Calculated properties

r2SCAN predicts that V_O in a-In-Ta-O (In:Ta = 5:1) (mean over sites, Fermi level at the conduction band minimum, against ½O2) (remark: a learned potential made the glass; not checked against measurements; single trapped electrons weren't searched, and may be lower in hybrids) has a formation energy (charge +2) of 2.47 eV. optB88-vdW//rev-vdW-DF2 predicts that CH3CH(CH3)NCHCNCH(CH3)CH3 adsorbed on CoSi2(110) exposing both Co and Si atoms (remark: the same calculation in rev-vdW-DF2 missed its lab check) has a formation energy (against CH4(g), NH3(g) and H2(g)) of 5.54 eV.